With r²SCAN, we obtain for Ba2ThHfO6 (space group I4/m) a magnitude of the Th quadrupole coupling constant of 49.4 MHz, a max. NQR freq. (Th) of 14.8 MHz, a hafnium electric field gradient (Vzz) of -0.088 ×10²¹ V/m², a η of the EFG at Hf of 0.00, a magnitude of the Hf quadrupole coupling constant of 7.15 MHz and a max. NQR freq. (Hf) of 1.53 MHz.